First-principles data

[EV93] W3Al8 [C2/m, #12], (1 0 0) surface, 4.5 Å slab: electron work function = 3.8 eV